DFT results

InGaZnO4 in the amorphous phase, O atom (bonded to 3 In and 1 Zn at 1.94 to 2.27 Å), pristine structure from quench run 3 / HSE06 on r2SCAN geometries (remark: such values missed their lab check; a learned potential made the glass; the sign means little, as η is near 1) / oxygen-17 quadrupolar coupling C_Q -1.91 MHz
an adlayer of atomic N on Al/Ir-terminated IrAl(110), 1.02 nm² cell / rev-vdW-DF2 (remark: the surface itself rearranges; at best metastable in rev-vdW-DF2) / electron work function at a surface coverage of 13.7 nm⁻² 5.09 eV / Δq_Bader per adsorbate (mean, negative for electron gain) at 13.7 nm⁻² -1.60 e
gas-phase reaction GeH3Ph → GeH2 + C6H6 / CCSD(T)//PBE0-D3(BJ) (remark: not checked against measurements) / enthalpy of reaction at 298 K 136.5 kJ/mol
interstitial O in amorphous In-Zn oxide (In:Zn = 2:1), at a site where it rests at charge 0 as a peroxide ion, with O bonded to Zn at 1.96 Å, In at 2.20 Å, In at 2.56 Å, and O bonded to Zn at 2.03 Å, In at 2.23 Å / DFT (r2SCAN) (remark: a learned potential made the glass; not checked against measurements, and a related check on crystals missed; a single hole may be bound too weakly; one site in one model) / effective U of the defect -0.08 eV
SiH3OC(CH3)(CHC(CH3)(O)) surface species on (011)-oriented, Si-terminated IrSi (axes chosen so that b < a < c) / optB88-vdW//rev-vdW-DF2 (remark: the same calculation in rev-vdW-DF2 missed its lab check; a lower, chelated state may have been missed) / ΔE_ads (negative for stable adsorption) -1.78 eV / energy of formation from CH4(g), H2O(g), SiH4(g) and H2(g) 3.22 eV
reaction Ru(cymene)* → Ru(cyclo[C(C(CH3)2)CHCHC(CH3)CHCH])* + H* on Ru(0001), cymene: p-cymene / optB88-vdW//rev-vdW-DF2 (remark: this method puts whole depositions too far uphill) / ΔE_rxn (species adsorbed separately) -0.18 eV
amorphous In-Ga-Zn-O (In:Ga:Zn = 2:3:1), Zn atom (bonded to 4 O; 3.04 Å from the defect) at interstitial H (charge -1; as H on metal; nearest metals Ga at 1.6 Å, In at 2.2 Å, Ga at 3.0 Å, Zn at 3.0 Å and Ga at 3.3 Å) / LAK on r2SCAN geometries (remark: such values missed their lab check; a learned potential made the glass; usually not the lowest form at this charge; includes a lasting rearrangement of the glass) / ⁶⁷Zn NQCC (C_Q) 23.2 MHz
CH3O surface species on a TaSi2(10-12) slab with silicon termination / RPBE//rev-vdW-DF2 (remark: the same calculation in rev-vdW-DF2 missed its lab check) / ΔEf (vs. CH4(g), H2O(g), H2(g)) 0.55 eV